{"formula": "InScO3", "sg": "R3", "case": "substitutional P on the O site (site 2 of 2), 1 in 24", "xc": "PBEsol", "total spin magnetic moment of the cell [μB]": 1, "highest spin magnetic moment among all atomic sites [μB]": 0.392}
{"formula": "Si2Te2I", "sg": "P-1", "case": "substitutional P on the Si site (next to 1 Si and 3 Te), 1 in 12", "xc": "LDA", "remark": "doubtful: the moment doesn't fit the electron count, so bands are partly filled on this k-mesh", "total spin magnetic moment of the cell [μB]": 0.808, "highest spin magnetic moment among all atomic sites [μB]": 0.154}
{"formula": "ScVO4", "sg": "C2/c", "case": "Ir substituting for V, 1 in 4", "xc": "r2SCAN", "total spin magnetic moment of the cell [μB]": 1.999, "highest spin magnetic moment among all atomic sites [μB]": 1.107}
{"formula": "t-zirconia", "case": "substitutional Ru on the Zr site, 1 in 16", "xc": "r2SCAN", "total spin magnetic moment of the cell [μB]": 2, "highest spin magnetic moment among all atomic sites [μB]": 1.259}
{"formula": "K3BAs2", "sg": "C2/c", "case": "substitutional S on the As site, 1 in 8", "xc": "vdW-DF2", "remark": "doubtful: the moment doesn't fit the electron count, so bands are partly filled on this k-mesh", "total spin magnetic moment of the cell [μB]": 0.889, "highest spin magnetic moment among all atomic sites [μB]": 0.192}
{"formula": "Ga6P3As2Sb", "sg": "Pm", "case": "neutral vacancy on the Ga sublattice (site 1 of 6), 24-atom cell", "xc": "r²SCAN+D3(BJ)", "remark": "doubtful", "total spin magnetic moment of the cell [μB]": 0.926}
{"formula": "kyanite (Al2SiO5)", "sg": "P-1", "case": "Cu substituting for Si (site 2 of 2), 1 in 8", "xc": "optB88-vdW", "total spin magnetic moment of the cell [μB]": 2.998, "highest spin magnetic moment among all atomic sites [μB]": 1.013}
{"formula": "SrTeO3 (strontium tellurite)", "sg": "P2_1/c", "case": "substitutional Bi on the Te site, 1 in 8", "xc": "PBEsol", "total spin magnetic moment of the cell [μB]": 1, "highest spin magnetic moment among all atomic sites [μB]": 0.228}
{"formula": "CaIrO3-type magnesium metasilicate", "case": "substitutional In on the Si site, 1 in 12", "xc": "r²SCAN+D3(BJ)-ATM", "total spin magnetic moment of the cell [μB]": 0.968, "highest spin magnetic moment among all atomic sites [μB]": 0.050}
{"formula": "Cd3HgZn4Te8", "sg": "R3m", "case": "Ga substituting for Zn (site 2 of 4), 1 in 12", "xc": "PBEsol", "remark": "doubtful: it relaxed to a cell whose proportions differ from the given one's by over 8%", "total spin magnetic moment of the cell [μB]": 0.368, "highest spin magnetic moment among all atomic sites [μB]": 0.075}
{"formula": "4H-SnS2", "sg": "P63mc", "case": "As substituting for Sn, 1 in 8", "xc": "rVV10", "remark": "doubtful", "total spin magnetic moment of the cell [μB]": 0.098, "highest spin magnetic moment among all atomic sites [μB]": 0.012}
{"formula": "Al6GaAs7", "sg": "I-4m2", "case": "neutral Al-on-As antisite (site 1 of 4), 28-atom cell", "xc": "r2SCAN", "remark": "doubtful: the moment doesn't fit the electron count, so bands are partly filled on this k-mesh", "total spin magnetic moment of the cell [μB]": 1, "highest spin magnetic moment among all atomic sites [μB]": 0.166}